| Compound | Symmetry | Method | Formation enthalpy [eV/atom] |
|---|---|---|---|
| HgAuSe | C2/m | r2SCAN+rVV10 | -0.11 |